{"compound": "β-phase Si3N4 (0001) surface functionalized with OH at 6.0 groups/nm² and NH at 6.0 groups/nm²", "system": "etch step (*N)2(*NH)SiF + HF(g) → (*N)2SiF2···*NH2 (HF adding across the Si-N back bond (to *NH)), simulation cell of 1.50 nm²", "method": "rev-vdW-DF2//r2SCAN+rVV10", "remark": "not checked against measurements; the surface is metastable, as it has a lower form", "ΔE_ads prior to reaction (< 0 when bound) [eV]": -0.58}
{"compound": "clean p(2×2)-reconstructed Si(100) surface with buckled dimers", "system": "etch step COF2(g) → COF (on 2 Si) + F (on 1 Si) (COF2 breaking its C-F bond), surface area of 1.18 nm² per cell", "method": "rev-vdW-DF2//r2SCAN+rVV10", "remark": "not checked against measurements; the adsorbed state is a chemically bound adduct; the path starts from an adduct", "ΔE_ads before reaction (negative if bound) [eV]": -1.44}
{"compound": "hydroxylated α-cristobalite SiO2(101) (single silanols, 4.9 OH/nm²)", "system": "reaction O-SiH2(NHtBu)* + N2O → O-SiH(NHtBu)(OH)* + N2 (oxidant's insertion; following O-H* + SiH2(NHtBu)2 → O-SiH2(NHtBu)* + tBuNH2; the grafted Si is bonded to one O of the surface), in-plane supercell area of 1.63 nm²", "method": "HSE06-D3(BJ)//r2SCAN+rVV10 with a ωB97M-V cluster correction", "remark": "not checked against measurements", "ΔE_ads of the pre-reaction complex (negative when bound) [eV]": -0.29, "reaction energy with reactants and products at infinite separation [eV]": -4.81, "E(adsorbed products before desorption) − E(separated reactants) [eV]": -4.95, "desorption energy of the gas-phase product [eV]": 0.14}
{"compound": "hydrogen-terminated germanium (111) with one Ge-H bond per top-layer atom", "system": "etch step (*Ge)SiH2Cl + H2O(g) → *GeH + SiH2Cl(OH)(g) (H2O breaking the last Si-Ge back bond), simulation cell of 1.25 nm²", "method": "HSE06-D3(BJ)//r2SCAN+rVV10", "remark": "not checked against measurements", "ΔE_ads prior to reaction (< 0 when bound) [eV]": -0.18, "ΔE_rxn with reactants and products at infinite separation [eV]": -0.28, "ΔE_rxn from isolated reactants to adsorbed products (before desorption) [eV]": -0.61, "desorption energy of the gas-phase product [eV]": 0.33}